{"compound": "Hf2CAl", "space_group": "Imm2", "method": "MACE-MPA-0 (machine-learned potential)", "volume [Å³ per atom]": 15.6}
{"compound": "SiGe9", "space_group": "Imm2", "method": "DFT-PBEsol", "calculated smallest direct gap [eV]": 0.241}
{"compound": "CuGaO2", "space_group": "P3m1", "method": "PBE+D3", "density of states within about 0.2 eV of the Fermi level [states/eV per atom]": 0.403, "mean Fermi velocity [10⁵ m/s]": 1.237}
{"compound": "Ca3BN2Br3", "space_group": "R32", "system": "+1% isotropic strain within the (0001) plane", "method": "DFT-PBEsol", "calculated smallest direct gap [eV]": 3.293}
{"compound": "SnGe6Si", "space_group": "Cm", "system": "-3% isotropic strain within the (001) plane", "method": "DFT-PBEsol", "lattice constant a [Å]": 14.65, "lattice constant b [Å]": 3.940, "lattice constant c [Å]": 7.082, "density [g/cm³]": 5.267, "mean distance to the nearest neighbour [Å]": 2.422, "shortest distance from Sn to its first shell of neighbours [Å]": 2.518}
{"compound": "MgZnO2", "space_group": "P4/mmm", "system": "uniaxial strain ε = -1.5% along [110]", "method": "rigid-ion Morse (force field)", "energy relative to the unstrained cell [meV/atom]": 1.721, "uniaxial stress, positive in tension [GPa]": -4.081}
{"compound": "Ge2BiAsTe5", "space_group": "P3m1", "method": "rev-vdW-DF2", "density [g/cm³]": 6.731, "mean distance to the nearest neighbour [Å]": 2.973, "lattice constant a [Å]": 4.240, "lattice constant c [Å]": 16.91, "mean distance from the Bi site to its 6 nearest neighbours [Å]": 3.155}
{"compound": "SnSi2", "space_group": "C2/m", "method": "DFT-r2SCAN", "mean distance from the Sn site to its 4 nearest neighbours [Å]": 2.694}